DFT results

At the r²SCANh level, trigonal Y2O2(O2) in P-3m1 shows a calculated smallest valence-to-conduction band separation at the same k-point of 4.75 eV, a calculated fundamental gap including spin–orbit effects of 4.43 eV, a calculated density of 4.94 g cm⁻³ and a formation energy with respect to competing phases of 132 meV per atom.
According to Ziman's formula (on r²SCAN's electron-phonon coupling, with PBEsol's spin-orbit correction), orthorhombic Ca2NiRhSn2 in Pmc21 has a phonon-limited TCR at 300 K (r2SCAN, including any SOC correction) of 0.348 % per K.
According to r²SCAN+rVV10, the (011) surface of Ag2GaTe3 in Imm2 has a surface energy per unit area of 0.28 J/m^2.
According to r²SCAN+rVV10, monoclinic CsHS3 in P21 has a formation enthalpy of -0.57 eV/atom.
According to HSEsol, triclinic WSb14O24 in P1 has a calculated smallest valence-to-conduction band separation at the same k-point of 3.90 eV, a calculated fundamental gap including spin–orbit effects of 3.78 eV, a calculated density of 5.55 g cm⁻³ and a formation energy with respect to competing phases of 71 meV per atom.
At the r²SCAN+rVV10 level, the (001) face of orthorhombic KLaNb2O7 in Amm2 (remark: may be polar) shows a surface energy per unit area of 1.04 J/m^2.
At the DFT-PBEsol level, tetragonal MgZnTe2 in P-4m2 (temperature: 300) shows a lattice thermal conductivity along the most conductive direction at 300 K from the Boltzmann transport equation with PBEsol of 10.34 W m-1 K-1, a κl,avg (300 K, isotopically pure, BTE, PBEsol) of 9.97 W m-1 K-1, a four-phonon scattering fraction for heat-carrying phonons at 300 K (BTE, PBEsol) of 24.3 %, a thermal-conductivity-weighted median phonon mean free path Λ50 at 300 K (Boltzmann transport, PBEsol) of 210.8 nm, an a-axis lattice thermal conductivity at 300 K (BTE, PBEsol) of 10.34 W m-1 K-1 and a b-axis lattice thermal conductivity κ_lat at 300 K (PBEsol, phonon BTE) of 10.34 W m-1 K-1.
According to DFT-r2SCAN, the (10-1) face of monoclinic CsTe4 in P21/c has a surface energy per unit area of 0.17 J/m^2.
At the DFT-r2SCAN level, Ce2Zr2O7 in Fd-3m shows a calculated E_gap of 0.94 eV.
According to DFT-r2SCAN, the (001) face of monoclinic Mo3Al4Si2 in C2 has a surface energy per unit area of 1.98 J/m^2.
At the DFT-HSE06 level, orthorhombic Ag2ZnIn2S5 in C2221 shows a calculated smallest valence-to-conduction band separation at the same k-point of 1.72 eV.
At the DFT-r2SCAN level, Hf4CN3 in R-3m shows a volume per atom of 11.8 Å3/atom.
According to DFT-r2SCAN, tetragonal Ca3Ti2O7 in I4/mmm has a magnetic moment per atom of 0.00 μB per atom.
At the DFT-r2SCAN level, orthorhombic La2GeSi2 in Cmcm shows a width of the spectral range with hyperbolic behavior of 0.00 eV, a CIELAB chroma of 9, a CIE 1976 lightness (L*) of 77, a redness (a*) of -3, a b* component in CIE L*a*b* color space of 8 and a minimum plasma frequency over polarization directions of 2.14 eV.
According to Boltzmann equation in the hybrid HSE06, chalcopyrite cadmium silicon diarsenide has a lattice thermal conductivity anisotropy ratio κ_max/κ_min at 300 K (BTE, HSE06) of 1.10, a lowest principal lattice thermal conductivity (LTC) at 300 K from an HSE06 phonon BTE calculation of 7.93 W m-1 K-1, an average frequency-normalised phonon broadening at 300 K at the HSE06 level of 0.9 % and a HSE06-BTE ⟨κl⟩ at 300 K of 8.45 W m-1 K-1.
At the DFT-r2SCAN level, orthorhombic Ba3(CO3)Cl4 in Pnma shows an a-axis lattice thermal conductivity at 300 K (r2SCAN, phonon BTE) of 0.81 W m-1 K-1, a κL along b at 300 K (r2SCAN, phonon BTE) of 0.67 W m-1 K-1, a lattice thermal conductivity along [001] at 300 K obtained by solving the BTE with r2SCAN force constants of 0.49 W m-1 K-1, a mean free path above which phonons carry half of the heat at 300 K (Boltzmann transport, r²SCAN) of 8.9 nm, an average lattice thermal conductivity κL at 300 K without isotope scattering (Boltzmann transport equation, r2SCAN) of 0.67 W m-1 K-1 and a four-phonon contribution to the total scattering rate of heat-carrying phonons at 300 K (BTE, r2SCAN) of 10.8 %.
At the r²SCAN+rVV10, from the Fermi surface level, Nb2VB6 in P6/mmm shows an average Drude plasma frequency of 6.67 eV.
At the AMSET without the carriers' screening of phonons (r²SCAN's bands fitted to HSE06's, with spin-orbit coupling) level, Cu2SiTe3 in Cc shows an AMSET-predicted Seebeck coefficient α at nh = 10¹⁹ cm⁻³ and T = 900 K of 388 uV/K, an inverse hole lifetime due to polar phonons in the impurity-free crystal at 900 K of 24.0 per ps and a fraction of hole scattering due to polar phonons in the pure crystal at 900 K of 77 %.
According to r²SCAN+rVV10, tetragonal CaCdZn2Se4 in I-42m has a calculated density of 4.67 g cm⁻³, a formation energy with respect to competing phases of 140 meV per atom and an atomization energy per atom of 3.25 eV/atom.
According to r²SCAN, from the Fermi surface, FeCo6 in C2/m has an average Drude plasma frequency of 7.46 eV.
According to r²SCAN, with independent particles, Zr3GaO in Cmcm has an imaginary refractive index k of the film at 365 nm of 2.39 and a thin-film refractive index (n) at λ = 365 nm of 2.46.
According to r²SCAN+rVV10, the (1-10) surface of Ta3Ni7 in P-1 (no spin) has a surface energy per unit area of 2.96 J/m^2.
At the r²SCAN+rVV10 level, the (11-20) face of hexagonal Ca3BiN in P63/mmc shows a surface energy per unit area of 1.05 J/m^2.
At the DFT-HSE06 level, orthorhombic MgCd2S3 in Cmc21 shows a calculated smallest valence-to-conduction band separation at the same k-point of 2.98 eV.